Mg4Rh3 [I-43d], no spin by DFT (PBE) → energy of formation -0.23 eV per atom
P2 S6 Sn2 [P$\bar{1}$, triclinic] by r2SCAN+rVV10 → energy of formation -0.42 eV per atom
cesium sodium cadmium telluride CsNaCdTe$_{2}$ [I$\bar{4}$m2, tetragonal] by r2SCAN+rVV10 → energy of formation -1.00 eV per atom
thallium ruthenium fluoride TlRuF$_{6}$ [R$\bar{3}$, rhombohedral] by r2SCAN+rVV10 → energy of formation -2.10 eV per atom
FeCo$_{2}$RhIr$_{4}$ intermetallic [I4/mmm, tetragonal] by DFT (r2SCAN) → energy of formation -0.01 eV per atom
KFeF5 [C2/c] by r2SCAN+U → energy of formation -2.51 eV per atom
Ba4Sr3Co2O10 [Immm] by DFT (r2SCAN) → energy of formation -2.46 eV per atom
cerium molybdenum ruthenium boride CeMo$_{3}$Ru$_{3}$B$_{5}$ [P$\bar{6}$, hexagonal] by DFT (r2SCAN) → energy of formation -0.21 eV per atom
Na3Cu7S7 [R3m] by DFT (PBEsol) → energy of formation -0.48 eV per atom
strontium ytterbium ruthenium oxide Sr$_{2}$YbRuO$_{6}$ [P2$_{1}$/c, monoclinic] by DFT (r2SCAN) → energy of formation -2.64 eV per atom
magnesium indium sulfide MgIn$_{2}$S$_{4}$ [R$\bar{3}$m, rhombohedral] by hybrid DFT (HSE06) → energy of formation -0.95 eV per atom
nickel fluoride NiF$_{3}$ [P312, trigonal] by r2SCAN+U → energy of formation -1.83 eV per atom
potassium tantalum telluride K$_{3}$TaTe$_{5}$ [P$\bar{6}$2m, hexagonal] by r2SCAN+rVV10 → energy of formation -0.83 eV per atom
Ce1 Cu1 N1 Se1 [P4/nmm, tetragonal] by r2SCAN+rVV10 → energy of formation -1.30 eV per atom
BaRh$_{2}$Ga intermetallic [Pmmn, orthorhombic] by r2SCAN+rVV10 → energy of formation -0.45 eV per atom
C$_{3}$H$_{4}$SeS [P$\bar{1}$, triclinic] by PBE+D3 → energy of formation 0.15 eV per atom